Computed values

Within DFT (PBE), TiNbGa2 [Pmmm, No. 47] (-0.75% biaxial strain in the (001) plane) is found to have a mean density of states in a window of roughly ±0.2 eV centred on EF of 0.520 states/eV per atom, a Fermi velocity averaged over the Fermi surface of 4.647 10⁵ m/s, an energy difference ΔE with respect to the unstrained lattice of 1.264 meV per atom and an avg. in-plane stress (+ = tension) of -1.908 GPa.
OsCoSb4 [P2/m, No. 10] (-1% biaxial strain in the (001) plane) was studied in DFT (PBE) (remark: doubtful), where its mean density of states in a window of roughly ±0.2 eV centred on EF equals 0.161 states/eV per atom.
Pt2Ni2SiGe3 [Pm, No. 6] (+2% biaxial strain in the (001) plane, other dimensions held) was studied in DFT (PBEsol), where its mean density of states in a window of roughly ±0.2 eV centred on EF equals 0.346 states/eV per atom, its energy difference ΔE with respect to the unstrained lattice equals 12.74 meV per atom and its avg. in-plane stress (+ = tension) equals 6.888 GPa.
Within DFT (PBEsol), purple plague (AuAl2) (at 5 GPa) is found to have a mean density of states in a window of roughly ±0.2 eV centred on EF of 0.294 states/eV per atom, a Fermi velocity averaged over the Fermi surface of 11.02 10⁵ m/s, a ħω_p (directional average) of 7.708 eV and a ρ0λ averaged over transport directions of 9.926 10⁻¹⁶ Ω m².
HfZrGe2Si2 [C2, No. 5] (on the lattice of HfTiGe2Si2) was studied in DFT (PBE), where its mean density of states in a window of roughly ±0.2 eV centred on EF equals 0.305 states/eV per atom.
Within PBE+D3(BJ), InVS2Se2 [P3m1, No. 156] (on the lattice of BiVS2Se2) is found to have a mean density of states in a window of roughly ±0.2 eV centred on EF of 0.535 states/eV per atom, a spin polarization near EF of -17.58 % and a maximum local spin moment of 0.826 μB.
B2 LiAu was studied in r2SCAN meta-GGA, where its mean density of states in a window of roughly ±0.2 eV centred on EF equals 0.222 states/eV per atom, its C11 equals 59.66 GPa, its C12 equals 60.58 GPa and its C44 equals 41.68 GPa.
IrCuAl2 [P4/mmm] was studied in DFT (PBE), where its mean density of states in a window of roughly ±0.2 eV centred on EF equals 0.274 states/eV per atom and its Fermi velocity averaged over the Fermi surface equals 7.032 10⁵ m/s.
Within LAK, Ni2AlSe2 [I4/mmm, No. 139] is found to have a mean density of states in a window of roughly ±0.2 eV centred on EF of 1.006 states/eV per atom.
Within r2SCAN meta-GGA, TaMnPb2Si2 [C2/m, No. 12] is found to have a mean density of states in a window of roughly ±0.2 eV centred on EF of 0.484 states/eV per atom, a spin polarization near EF of -19.11 % and a maximum local spin moment of 3.974 μB.
Within DFT (PBE), EuTe [Fm-3m, No. 225] (+1% uniaxial strain along [111]) (remark: doubtful) is found to have a mean density of states in a window of roughly ±0.2 eV centred on EF of 0.590 states/eV per atom and a spin polarization near EF of 83.73 %.
CeRuPO [P4/nmm, No. 129] (at 5 GPa) was studied in DFT (PBEsol) (remark: doubtful: the average over energy may be far from the value at the Fermi level itself, and can even change the other way), where its mean density of states in a window of roughly ±0.2 eV centred on EF equals 1.136 states/eV per atom and its spin polarization near EF equals 44.13 %.
Ag2Cu3AuSn2 [Pm, No. 6] (+1% biaxial strain in the (001) plane) was studied in DFT-LDA, where its mean density of states in a window of roughly ±0.2 eV centred on EF equals 0.273 states/eV per atom, its energy difference ΔE with respect to the unstrained lattice equals 1.474 meV per atom and its avg. in-plane stress (+ = tension) equals 1.538 GPa.
Within DFT (PBE), NbSi4C3Ge2 [P3m1, No. 156] (at 6 GPa) is found to have a mean density of states in a window of roughly ±0.2 eV centred on EF of 0.363 states/eV per atom.
Within DFT (PBE), Mo2N [R-3m, No. 166] (-2.25% biaxial strain in the (0001) plane) is found to have a mean density of states in a window of roughly ±0.2 eV centred on EF of 0.564 states/eV per atom, a Fermi velocity averaged over the Fermi surface of 4.070 10⁵ m/s and an avg. in-plane stress (+ = tension) of -12.65 GPa.
Within revPBE, TiNbSi4 [F222, No. 22] (+1.5% biaxial strain in the (100) plane, other dimensions held) is found to have a mean density of states in a window of roughly ±0.2 eV centred on EF of 0.276 states/eV per atom.
Within DFT (PBEsol), TaMo3CN [Cm] is found to have a mean density of states in a window of roughly ±0.2 eV centred on EF of 0.551 states/eV per atom.
SiSn [Fm-3m, No. 225] was studied in r2SCAN meta-GGA, where its mean density of states in a window of roughly ±0.2 eV centred on EF equals 0.520 states/eV per atom and its Fermi velocity averaged over the Fermi surface equals 12.99 10⁵ m/s.
NbMoCN [R3m] (-2% biaxial strain in the (0001) plane) was studied in WC, where its mean density of states in a window of roughly ±0.2 eV centred on EF equals 0.380 states/eV per atom, its Fermi velocity averaged over the Fermi surface equals 5.396 10⁵ m/s, its energy difference ΔE with respect to the unstrained lattice equals 15.72 meV per atom and its avg. in-plane stress (+ = tension) equals -11.57 GPa.
AlAg [C2/m, No. 12] (-1% biaxial strain in the (100) plane) was studied in DFT (PBE), where its mean density of states in a window of roughly ±0.2 eV centred on EF equals 0.358 states/eV per atom, its Fermi velocity averaged over the Fermi surface equals 9.370 10⁵ m/s, its energy difference ΔE with respect to the unstrained lattice equals 0.877 meV per atom and its avg. in-plane stress (+ = tension) equals -0.903 GPa.
Within AM05, CoVSe4 [Cmmm, No. 65] (at 10 GPa) is found to have a mean density of states in a window of roughly ±0.2 eV centred on EF of 0.710 states/eV per atom.
Nb6PtAl [Pm-3, No. 200] was studied in DFT (PBE) (remark: doubtful), where its mean density of states in a window of roughly ±0.2 eV centred on EF equals 1.482 states/eV per atom.
Within DFT (PBE), B2 BeCo is found to have a mean density of states in a window of roughly ±0.2 eV centred on EF of 0.950 states/eV per atom, a Fermi velocity averaged over the Fermi surface of 3.465 10⁵ m/s, a spin polarization near EF of -53.97 % and a maximum local spin moment of 0.397 μB.
Within DFT (PBEsol), VMo2GeSi5 [Cm, No. 8] is found to have a mean density of states in a window of roughly ±0.2 eV centred on EF of 0.347 states/eV per atom.